Computed values

## trigonal ordered PtS₀.₇₅Te₁.₂₅ (P3m1)
SCAN+rVV10 results
DOS within ~0.4 eV of EF: 0.323 states/eV per atom

## Zr2ZnGa3 (R-3m), Hf substituting for Zr, 1 in 8
MGGAC results
DOS within ~0.4 eV of EF: 0.428 states/eV per atom

## Zn2SnAs3 (Cc), neutral Zn vacancy (site 1 of 2), 36-atom cell
r²SCAN results
DOS within ~0.4 eV of EF: 0.248 states/eV per atom

## cubic RhRuHf₂ (Fm3̄m), Ag dopant on a Rh site, 1-in-8 replacement
r²SCAN+rVV10 results
DOS within ~0.4 eV of EF: 0.658 states/eV per atom

## AgCu4In (F-43m), neutral Cu vacancy, 24-atom cell
TASK results
DOS within ~0.4 eV of EF: 0.303 states/eV per atom

## orthorhombic CuNi₃Co₆ (Amm2)
r²SCAN results
DOS within ~0.4 eV of EF: 0.770 states/eV per atom
spin polarization near EF: -64.17 %
largest atomic spin magnetic moment: 1.989 μB

## tetragonal Sc₁₀Ge₄N₃ (I4/mmm), neutral Ge vacancy (12-fold site), calculated in a cell of 34 atoms
DFT-LDA results
DOS within ~0.4 eV of EF: 0.708 states/eV per atom

## 1T-SiTe₂ (P3̄m1), Br dopant on a Te site, 1-in-18 replacement
r²SCAN+D3(BJ) results
DOS within ~0.4 eV of EF: 0.331 states/eV per atom

## In3AlN2As2 (Pm)
HSE results
DOS within ~0.4 eV of EF: 0.062 states/eV per atom

## MgPtP (Pmc21), O substituting for P (site 1 of 2), 1 in 8
HISS results
DOS within ~0.4 eV of EF: 0.211 states/eV per atom

## orthorhombic Cu₁₃Pd₃ (Amm2), neutral Pd vacancy (next to 11 Cu and 1 Pd), calculated in a cell of 32 atoms
r²SCAN results
DOS within ~0.4 eV of EF: 0.299 states/eV per atom

## tetragonal Au₄ScCa₃ (P4/mmm)
WC results
DOS within ~0.4 eV of EF: 0.644 states/eV per atom

## tetragonal GaIr₂Ti (I4/mmm)
HSE12s results
DOS within ~0.4 eV of EF: 0.186 states/eV per atom

## Sc2Co3In (P63/mmc)
GGA-PBEsol results
DOS within ~0.4 eV of EF: 1.073 states/eV per atom
spin polarization near EF: -37.43 %
Voigt–Reuss–Hill shear modulus: 35.75 GPa
E_VRH: 97.96 GPa
C11: 209.4 GPa
C12: 95.05 GPa

## tetragonal Al₆AgPtRu (P4mm)
GGA-PBEsol results
DOS within ~0.4 eV of EF: 0.434 states/eV per atom

## monoclinic ordered Y₃Ag₂Al₀.₅Ga₀.₅ (C2/m)
r²SCAN results
DOS within ~0.4 eV of EF: 0.727 states/eV per atom
Voigt–Reuss–Hill shear modulus: 29.82 GPa
E_VRH: 78.49 GPa
ΔE_mix vs. P3̄m1 Y₃Ag₂Al and P3̄m1 Y₃Ag₂Ga: 0.143 meV/atom
Poisson's ratio (Hill): 0.316
longitudinal wave speed cL in a polycrystal: 4.229 km s⁻¹

## orthorhombic BiAuCa (Cmc2₁), neutral Ca vacancy, calculated in a cell of 24 atoms
optB88-vdW results
remark: doubtful: the average over energy may be far from the value at the Fermi level itself, and can even change the other way
DOS within ~0.4 eV of EF: 0.247 states/eV per atom

## Zr3AlN (Cmcm), Ta substituting for Zr (14-fold site), 1 in 18
r²SCAN+SOC results
DOS within ~0.4 eV of EF: 0.545 states/eV per atom

## orthorhombic AlCu₃Ca₄ (Pmm2)
r²SCAN results
DOS within ~0.4 eV of EF: 0.626 states/eV per atom

## hexagonal Cr₂Mo (P6₃/mmc), neutral C interstitial, calculated in a cell of 36 atoms
r²SCAN results
DOS within ~0.4 eV of EF: 1.103 states/eV per atom

## La2Ir4GaSi3 (P-4m2), neutral Ir vacancy (site 2 of 3), 30-atom cell
mBEEF results
DOS within ~0.4 eV of EF: 0.553 states/eV per atom

## Ta5WC6 (C2/m)
GGA-PBEsol results
remark: doubtful
DOS within ~0.4 eV of EF: 0.355 states/eV per atom

## Cr3Si-type Mo₃Si
DFT-LDA results
DOS within ~0.4 eV of EF: 0.482 states/eV per atom

## monoclinic Sn₃Ag₈ (C2/m)
GGA-PBEsol results
DOS within ~0.4 eV of EF: 0.306 states/eV per atom

## La2AsSe (Pmmn), Sb substituting for As, 1 in 8
r²SCAN results
DOS within ~0.4 eV of EF: 0.398 states/eV per atom

## Ir3B2 (Fdd2), neutral N interstitial, 30-atom cell
rVV10 results
DOS within ~0.4 eV of EF: 0.497 states/eV per atom

## rock salt InSe (Fm3̄m), Sc dopant on an In site, doped with 12.5% scandium
GGA-PBEsol results
remark: doubtful: the k-mesh, or the interpolation on it, may be too coarse
DOS within ~0.4 eV of EF: 0.405 states/eV per atom

## orthorhombic InAu₂Mg₃ (Pmc2₁), Sn dopant on an In site, 1-in-4 replacement
r²SCAN results
DOS within ~0.4 eV of EF: 0.273 states/eV per atom

## Co2PtCu5 (Cmmm), Ru substituting for Co (next to 2 Co and 10 Cu), 1 in 8
HSE results
remark: doubtful: the cell isn't fully relaxed
DOS within ~0.4 eV of EF: 0.277 states/eV per atom
spin polarization near EF: -23.11 %
total magnetization of the cell: 17.44 μB
largest atomic spin magnetic moment: 2.446 μB

## monoclinic Ag₈Li₃ (C2/m)
OFR2 results
DOS within ~0.4 eV of EF: 0.277 states/eV per atom

## hexagonal AlNiHf (P6̄2m), neutral Ni vacancy (6-fold site), calculated in a cell of 27 atoms
r²SCAN results
DOS within ~0.4 eV of EF: 0.467 states/eV per atom

## orthorhombic Al₄Ag₂MoNb (Pmm2), neutral Al vacancy (site 1 of 4), calculated in a cell of 32 atoms
r²SCAN results
DOS within ~0.4 eV of EF: 0.714 states/eV per atom